First-principles data

When the first intermediate in the aqueous cleavage of the Hf-O bond of Hf(OH)3-OZr(OH)3 (a cluster model of doped or mixed HfO2) by H3PO4 (3 further explicit waters, etchant at 1 mol/L, a path on which the metal first binds the new group; at this point: with the bond whole and a new group other than water on the metal) is calculated with ωB97M-V/SMD//B3LYP-D4, the Wiberg bond index (WBI) for the Hf-O bond to the departing group is 0.49. We ran ωB97M-V/SMD//B3LYP-D4 on the first transition state (TS1) along the pathway by which HCl breaks the Hf–O bond of HfF3-OHf(OH)3 (a cluster representing HfO2) in water (3 further explicit waters, etchant at 1 mol/L, its parts already together, a path on which the metal first binds the new group; at this point: Hf-Cl forms) and found that its Wiberg bond index (WBI) for the Hf-O bond to the departing group is 0.59, its central Hf atomic charge (IAO) is 1.96 e, its intrinsic atomic orbital (IAO) charge of the departing oxygen is -0.80 e and its WBI of the forming Hf–Cl bond is 0.10.